Computed values

PF3 on O/Mo(110) at an O precoverage of 6.8 atoms/nm², simulation cell of 1.75 nm² in the surface plane by rev-vdW-DF2 (remark: this method missed its lab check on clean surfaces; the clean surface's cell may differ in width) → ΔΔE_ads vs. clean surface (positive = weaker binding) 0.13 eV
HCO adsorbed on Ru(0001) with a precoverage of 9.8 CO nm⁻², simulation cell of 1.02 nm² in the surface plane by RPBE//rev-vdW-DF2 (remark: the same calculation in rev-vdW-DF2 missed its lab check on clean surfaces; an adsorbed state may be short-lived) → ΔΔE_ads vs. clean surface (positive = weaker binding) 0.52 eV
NH3 adsorbed on Rh(111) precovered with 1.3 (Cp) per nm², 1.57 nm² cell by rev-vdW-DF2 (remark: this method missed its lab check on clean surfaces; the clean surface's cell may differ in width) → ΔΔE_ads vs. clean surface (positive = weaker binding) 0.17 eV